DFT results

We ran r2SCAN on r2SCAN+rVV10 geometries on a C atom (bonded to O and Mo, and to N of the surface) of intact adsorbed Mo(CO)6 on bare GaN(10-10) surface (adsorbed at a surface density of 1.01 × 10¹⁴ per cm²) (remark: less sure, as electrons probably drifted into a level that the hole pulls down) and found that its Bader charge of C (with the core hole, counting its charge) is 0.14 e and its adsorbate's gain of Bader electrons with the core hole (which overstates the charge transfer) is 0.93.
We ran r2SCAN ΔSCF on r2SCAN+rVV10 geometries on a surface Si atom (bonded to 2 Si, and to O of the adsorbate; 0.3 Å above the adsorbate-free surface's top heavy atom) beside intact adsorbed acetic acid on bare silicon (111) in the adatom and rest-atom (2×2) reconstruction (adsorbed at a surface density of 0.65 × 10¹⁴ per cm²) (remark: the real surface's full reconstruction is left out; at best metastable, as a reacted form is lower; a bond of the surface opens) and found that its core-level Si 2p3/2 binding energy (from the vacuum level of the adsorbate-free surface, calibrated to one measured line) is 104.65 eV, its core-level Si 2p3/2 binding-energy shift (relative to the substrate's own line) is 0.58 eV, its initial-state part of the Si 2p3/2 shift (relative to the substrate's own line) is 0.85 eV and its final-state (screening) part of the Si 2p3/2 shift (relative to the substrate's own line) is -0.27 eV.
When dissolved Pd in cubic platinum dialuminide (PtAl$_2$) in Fm-3m (Δμ$_i$ ≤ 0 and vacancy E$_f$ ≥ 0 as the only bounds on the rich limits, no limits from other compounds) is calculated with DFT (r2SCAN) (remark: this method missed its lab check), the equilibrium activation energy of diffusion by Al vacancies, from its most stable site (Pt-rich) is 1.91 eV and the equilibrium activation energy of diffusion by Al vacancies, from its most stable site (Al-rich) is 6.33 eV.
When a wurtzite Al$_{0.67}$Sc$_{0.33}$N(0001) film sandwiched between Ir-terminated IrAl(001) electrodes under short-circuit conditions (8 cation planes thick, ordered alloy with zigzag chains of the rarer cation, CsCl-type IrAl strained to fit the film, abrupt single-domain model, polarized from bottom to top, with one N moved from the film's outermost layer into the electrode at the bottom interface, one per 83 Å², neutral cell, planes counted from the interface that the polarization points away from) is calculated with r2SCAN+rVV10 (remark: not checked against measurements; the electrode is strained by up to 5.7%), the density of states at the Fermi level in cation plane 1 is 0.020 per eV per cation, the density of states at the Fermi level in cation plane 2 is 0.0019 per eV per cation, the density of states at the Fermi level in cation plane 3 is 0.00024 per eV per cation, the density of states at the Fermi level in cation plane 4 is 8.9e-05 per eV per cation, the density of states at the Fermi level in cation plane 5 is 0.00040 per eV per cation and the density of states at the Fermi level in cation plane 6 is 0.0018 per eV per cation.